Computed values

Sn2(SO4)3 (space group P-1), O vacancy, site 2i at 0.32 0.39 0.86, in the growth that favours it most by r2SCAN+rVV10 with HSE06 band edges (remark: further charges may be stable; From another starting structure this defect rearranged the whole cell, so a lower form exists, its energies are upper limits, and its levels may be wrong) → defect formation enthalpy with the Fermi energy at midgap 0.68 eV
YPtSb (space group #216), V<sub>Sb</sub> center, in the growth that favours it most by r2SCAN with HSE06 band edges (remark: further charges may be stable) → defect formation enthalpy with the Fermi energy at midgap 2.88 eV
Y<sub>4</sub>Ga<sub>2</sub>O<sub>9</sub> (space group #14), Y<sub>i</sub> center, in the growth that favours it most by r2SCAN with HSE06 band edges (remark: further charges may be stable) → defect formation enthalpy with the Fermi energy at midgap 1.44 eV
zincblende Ge<sub>0.5</sub>Si<sub>0.5</sub>, W<sub>Ge</sub> center, in the growth that favours it most by r2SCAN with HSE06 band edges (remark: further charges may be stable) → defect formation enthalpy with the Fermi energy at midgap 4.40 eV
δ′-SrSiO<sub>3</sub>, Cl<sub>O</sub> center, site 4e at 0.4 0.63 0.55, in the growth that favours it most by r2SCAN with HSE06 band edges → defect formation enthalpy with the Fermi energy at midgap 1.79 eV
CuGaOS (space group #14), F<sub>O</sub> center, in the growth that favours it most by r2SCAN with HSE06 band edges → defect formation enthalpy with the Fermi energy at midgap 1.61 eV
AlSiP (space group #156), Ge<sub>P</sub> center, site 1c at 2/3 1/3 0.42, in the growth that favours it most by r2SCAN with HSE06 band edges → defect formation enthalpy with the Fermi energy at midgap 0.71 eV
Ag2WO4 (space group Pnnm), O vacancy, site 8h at 0.19 0.42 0.26, in equilibrium with the phases into which the crystal would decompose by r2SCAN with HSE06 band edges (remark: further charges may be stable) → defect formation enthalpy with the Fermi energy at midgap 2.51 eV